Relaxed structures from a DFT study of the aqueous equilibrium [WO3(C6H4O2)(H2O)]²⁻ + C6H6O2 ⇌ [WO2(C6H4O2)2]²⁻ + 2 H2O; ligand, in any protonation state: catecholate

They can include metastable forms and fragments. Learned potentials proposed many of the starting structures.

A dissolved species (12 C, 8 H, 6 O and 1 W atoms, charge -2, singlet), relaxed in B3LYP-D4 in a continuum of water:
27
pbc="F F F"
W 1.649 1.282 -0.529
O 1.152 -0.806 -0.453
C 1.342 -1.398 0.725
C 1.037 -2.729 1.035
C 1.304 -3.215 2.325
C 1.866 -2.386 3.302
C 2.173 -1.048 3.002
C 1.909 -0.566 1.723
O 2.153 0.705 1.321
H 0.596 -3.373 0.27
H 1.067 -4.256 2.565
H 2.069 -2.776 4.302
H 2.61 -0.384 3.753
O -0.367 1.407 0.202
C -1.317 1.412 -0.733
C -2.698 1.423 -0.503
C -3.579 1.438 -1.595
C -3.094 1.44 -2.908
C -1.71 1.422 -3.151
C -0.836 1.406 -2.067
O 0.514 1.376 -2.176
H -3.072 1.421 0.524
H -4.657 1.447 -1.414
H -3.79 1.452 -3.751
H -1.313 1.418 -4.169
O 3.062 0.924 -1.524
O 1.935 2.964 -0.077

A dissolved species (12 C, 10 H, 7 O and 1 W atoms, charge -2, singlet), relaxed in B3LYP-D4 in a continuum of water:
30
pbc="F F F"
W 1.714 0.672 -1.221
O -0.298 0.845 -1.084
C -1.057 1.776 -0.471
C -1.741 2.746 -1.219
C -2.571 3.686 -0.601
C -2.723 3.667 0.789
C -2.039 2.713 1.55
C -1.204 1.77 0.939
O -0.576 0.853 1.726
H -1.611 2.74 -2.305
H -3.096 4.429 -1.206
H -3.368 4.395 1.287
H -2.141 2.688 2.638
O 1.463 -0.455 0.622
C 1.131 -1.75 0.478
C 0.936 -2.638 1.54
C 0.573 -3.969 1.274
C 0.405 -4.405 -0.044
C 0.597 -3.519 -1.116
C 0.961 -2.192 -0.861
O 1.178 -1.271 -1.808
H 1.069 -2.284 2.565
H 0.42 -4.662 2.105
H 0.123 -5.442 -0.246
H 0.469 -3.849 -2.15
O 3.588 0.038 -1.087
O 1.888 1.174 -2.898
O 1.912 2.13 -0.25
H 0.158 0.375 1.25
H 3.839 -0.261 -0.2

A dissolved species (12 C, 10 H, 7 O and 1 W atoms, charge -2, singlet), relaxed in B3LYP-D4 in a continuum of water:
30
pbc="F F F"
W 2.685 -0.806 0.058
O 1.292 -1.161 -1.379
C -0.045 -1.296 -1.302
C -0.895 -0.331 -1.861
C -2.284 -0.468 -1.795
C -2.843 -1.584 -1.163
C -2.008 -2.555 -0.599
C -0.618 -2.422 -0.663
O 0.158 -3.408 -0.121
H -0.438 0.538 -2.341
H -2.928 0.299 -2.233
H -3.928 -1.702 -1.103
H -2.426 -3.431 -0.097
O 0.96 -0.466 1.246
C 0.39 0.738 1.172
C -0.809 1.096 1.796
C -1.318 2.394 1.627
C -0.633 3.328 0.841
C 0.572 2.976 0.209
C 1.081 1.684 0.367
O 2.2 1.225 -0.213
H -1.34 0.357 2.401
H -2.256 2.673 2.113
H -1.034 4.336 0.714
H 1.112 3.695 -0.414
O 3.932 -0.685 -1.183
O 3.767 -0.198 1.6
O 2.684 -2.49 0.622
H 3.893 0.762 1.642
H 1.077 -3.097 0.059

A dissolved species (12 C, 10 H, 7 O and 1 W atoms, charge -2, singlet), relaxed in B3LYP-D4 in a continuum of water:
30
pbc="F F F"
W 1.914 -2.107 -0.538
O 1.304 -0.699 0.952
C 0.026 -0.764 1.322
C -0.625 0.141 2.166
C -1.988 -0.041 2.454
C -2.696 -1.116 1.907
C -2.05 -2.031 1.056
C -0.699 -1.849 0.767
O 0.015 -2.636 -0.067
H -0.068 0.985 2.581
H -2.497 0.669 3.111
H -3.756 -1.248 2.136
H -2.591 -2.87 0.612
O 1.051 -0.637 -1.784
C 0.458 0.535 -1.528
C -0.937 0.678 -1.612
C -1.563 1.899 -1.341
C -0.794 3.01 -0.982
C 0.599 2.89 -0.898
C 1.228 1.67 -1.165
O 2.588 1.598 -1.078
H -1.525 -0.203 -1.883
H -2.652 1.977 -1.406
H -1.27 3.969 -0.764
H 1.218 3.745 -0.616
O 2.784 -3.037 0.684
O 1.915 -3.208 -1.914
O 3.486 -0.92 -0.863
H 4.224 -1.053 -0.25
H 2.902 0.654 -1.06

A dissolved species (12 C, 10 H, 7 O and 1 W atoms, charge -2, singlet), relaxed in B3LYP-D4 in a continuum of water:
30
pbc="F F F"
W 0.464 -2.302 -0.373
O 0.064 -0.569 -1.675
C -1.237 -0.311 -1.867
C -1.745 0.737 -2.641
C -3.135 0.905 -2.752
C -4.012 0.038 -2.092
C -3.511 -1.012 -1.306
C -2.131 -1.183 -1.196
O -1.547 -2.153 -0.461
H -1.053 1.41 -3.153
H -3.53 1.723 -3.361
H -5.093 0.176 -2.183
H -4.183 -1.696 -0.78
O 1.164 1.487 -0.441
C 1.572 1.283 0.841
C 2.414 2.229 1.436
C 2.854 2.071 2.754
C 2.453 0.95 3.489
C 1.61 0.001 2.903
C 1.143 0.149 1.583
O 0.31 -0.746 1.042
H 2.722 3.095 0.843
H 3.511 2.821 3.2
H 2.795 0.812 4.518
H 1.283 -0.879 3.463
O 0.352 -3.537 0.875
O 2.353 -1.757 -0.358
O 0.752 -3.263 -1.824
H 0.735 0.675 -0.838
H 2.628 -1.156 0.354

A dissolved species (12 C, 8 H, 6 O and 1 W atoms, charge -2, singlet), relaxed in B3LYP-D4 in a continuum of water:
27
pbc="F F F"
W 0.909 -1.939 0.009
O -0.197 -2.016 -1.658
C -0.299 -0.923 -2.452
C -1.076 -0.864 -3.607
C -1.107 0.332 -4.345
C -0.371 1.442 -3.918
C 0.41 1.383 -2.753
C 0.454 0.195 -2.013
O 1.156 -0.008 -0.899
H -1.645 -1.741 -3.923
H -1.712 0.39 -5.253
H -0.402 2.37 -4.496
H 0.987 2.249 -2.416
O -0.739 -0.896 0.91
C -0.449 -0.214 2.017
C -1.339 0.581 2.749
C -0.888 1.235 3.907
C 0.438 1.104 4.334
C 1.341 0.313 3.604
C 0.893 -0.338 2.457
O 1.67 -1.121 1.671
H -2.375 0.68 2.413
H -1.585 1.853 4.479
H 0.778 1.62 5.235
H 2.382 0.201 3.919
O 0.232 -3.485 0.527
O 2.535 -2.403 -0.499

A dissolved species (12 C, 10 H, 7 O and 1 W atoms, charge -2, singlet), relaxed in B3LYP-D4 in a continuum of water:
30
pbc="F F F"
W -0.127 -2.481 -1.354
O -1.759 -2.173 1.869
C -1.808 -0.844 1.558
C -1.923 0.084 2.598
C -2.003 1.454 2.326
C -1.968 1.904 1.002
C -1.853 0.981 -0.041
C -1.77 -0.395 0.215
O -1.663 -1.278 -0.796
H -1.947 -0.286 3.626
H -2.091 2.165 3.151
H -2.026 2.973 0.779
H -1.814 1.312 -1.082
O 0.97 -1.395 0.077
C 1.429 -0.185 -0.268
C 2.076 0.698 0.599
C 2.485 1.957 0.126
C 2.248 2.323 -1.203
C 1.597 1.44 -2.08
C 1.183 0.187 -1.618
O 0.535 -0.725 -2.35
H 2.247 0.403 1.638
H 2.988 2.651 0.804
H 2.568 3.304 -1.565
H 1.401 1.72 -3.119
O -0.943 -3.002 -2.823
O -0.554 -3.658 -0.085
O 1.595 -3.304 -1.862
H -1.392 -2.715 1.125
H 2.321 -3.117 -1.248

A dissolved species (12 C, 10 H, 7 O and 1 W atoms, charge -2, singlet), relaxed in B3LYP-D4 in a continuum of water:
30
pbc="F F F"
W -0.158 -2.482 -1.282
O -1.82 -2.157 1.929
C -1.847 -0.825 1.624
C -1.968 0.098 2.667
C -2.026 1.47 2.401
C -1.962 1.926 1.08
C -1.841 1.007 0.034
C -1.782 -0.372 0.284
O -1.676 -1.249 -0.731
H -2.012 -0.277 3.692
H -2.119 2.178 3.228
H -2.001 2.996 0.861
H -1.779 1.343 -1.004
O 0.908 -1.35 0.163
C 1.414 -0.178 -0.227
C 2.046 0.741 0.615
C 2.525 1.952 0.086
C 2.373 2.24 -1.274
C 1.736 1.323 -2.128
C 1.253 0.12 -1.608
O 0.601 -0.813 -2.316
H 2.154 0.509 1.678
H 3.018 2.671 0.746
H 2.748 3.184 -1.679
H 1.605 1.541 -3.191
O -1.068 -2.966 -2.712
O -0.525 -3.67 -0.013
O 1.557 -3.367 -1.728
H -1.438 -2.696 1.197
H 2.086 -2.897 -2.39

A dissolved species with 12 outer waters (12 C, 32 H, 18 O and 1 W atoms, charge -2, singlet), relaxed in B3LYP-D4 in a continuum of water:
63
pbc="F F F"
W 1.275 0.477 -0.626
O 0.942 -1.657 -0.696
C 1.285 -2.319 0.423
C 1.223 -3.704 0.594
C 1.589 -4.255 1.833
C 2.005 -3.434 2.886
C 2.063 -2.041 2.721
C 1.703 -1.497 1.491
O 1.696 -0.167 1.217
H 0.893 -4.337 -0.232
H 1.546 -5.339 1.971
H 2.287 -3.875 3.845
H 2.381 -1.386 3.534
O -0.851 0.394 -0.064
C -1.689 0.369 -1.112
C -3.08 0.235 -1.038
C -3.828 0.195 -2.226
C -3.199 0.283 -3.473
C -1.803 0.411 -3.554
C -1.063 0.452 -2.376
O 0.288 0.542 -2.336
H -3.565 0.161 -0.063
H -4.915 0.091 -2.171
H -3.792 0.249 -4.389
H -1.292 0.472 -4.518
O 2.808 0.298 -1.446
O 1.341 2.16 -0.074
O -1.962 1.953 1.95
H -1.576 1.39 1.238
H -1.8 1.433 2.765
O -1.257 0.088 3.942
H -1.376 -0.606 3.242
H -1.753 -0.216 4.716
O 1.789 4.78 3.068
H 1.019 4.506 2.508
H 1.896 5.727 2.899
O 2.599 -0.505 -4.762
H 2.299 -1.249 -4.181
H 2.646 -0.891 -5.648
O -1.451 -2.806 -1.508
H -0.619 -2.357 -1.225
H -2.138 -2.129 -1.398
O 1.233 1.348 3.544
H 0.385 0.927 3.793
H 1.468 0.897 2.707
O -1.282 5.727 -0.355
H -1.58 6.463 0.199
H -0.889 5.079 0.28
O -1.583 -1.517 1.781
H -0.939 -2.238 1.711
H -1.296 -0.862 1.099
O 1.756 -2.591 -3.174
H 1.515 -2.269 -2.274
H 0.893 -2.837 -3.576
O -0.82 -3.14 -4.135
H -0.964 -4.07 -4.366
H -1.153 -3.051 -3.205
O -0.155 3.901 1.362
H 0.41 3.306 0.809
H -0.85 3.285 1.706
O 3.495 3.183 1.443
H 2.993 3.764 2.054
H 2.798 2.796 0.873

A dissolved species with 12 outer waters (12 C, 32 H, 18 O and 1 W atoms, charge -2, singlet), relaxed in B3LYP-D4 in a continuum of water:
63
pbc="F F F"
W 0.1 0.879 -0.147
O -0.33 -1.126 -0.725
C 0.025 -2.075 0.147
C -0.215 -3.445 0.013
C 0.223 -4.317 1.022
C 0.891 -3.831 2.151
C 1.135 -2.455 2.295
C 0.701 -1.594 1.29
O 0.861 -0.246 1.313
H -0.737 -3.82 -0.871
H 0.037 -5.389 0.92
H 1.226 -4.521 2.929
H 1.652 -2.057 3.17
O -1.797 0.632 0.792
C -2.86 0.899 0.028
C -4.199 0.758 0.401
C -5.202 1.072 -0.53
C -4.876 1.519 -1.816
C -3.532 1.663 -2.198
C -2.539 1.356 -1.272
O -1.209 1.434 -1.521
H -4.448 0.403 1.403
H -6.251 0.963 -0.244
H -5.668 1.757 -2.53
H -3.256 2.006 -3.198
O 1.426 0.97 -1.329
O 0.379 2.346 0.808
O -0.766 1.342 4.573
H -0.977 2.096 3.975
H -1.193 0.57 4.133
O -1.943 -0.742 3.119
H -1.286 -1.449 3.021
H -1.925 -0.267 2.248
O 1.596 1.089 -4.07
H 2.265 0.39 -4.252
H 1.527 1.095 -3.087
O -2.526 -1.797 -2.235
H -1.737 -1.535 -1.704
H -3.018 -0.97 -2.35
O 3.848 1.598 0.04
H 3.523 2.077 0.839
H 3.038 1.444 -0.49
O 2.681 2.942 2.196
H 1.849 2.916 1.672
H 2.507 2.244 2.871
O -0.932 0.32 -4.838
H -0.895 0.164 -5.793
H -0.01 0.58 -4.592
O 3.536 -0.936 -4.292
H 3.262 -1.689 -4.838
H 3.357 -1.217 -3.358
O -1.271 3.365 2.72
H -2.176 3.25 2.393
H -0.698 3.006 1.998
O 1.824 0.793 3.73
H 1.566 0.377 2.88
H 0.951 1.029 4.127
O 4.384 -1.029 0.52
H 4.263 -0.049 0.422
H 5.338 -1.176 0.432
O 2.814 -1.485 -1.73
H 2.245 -0.696 -1.609
H 3.441 -1.431 -0.972
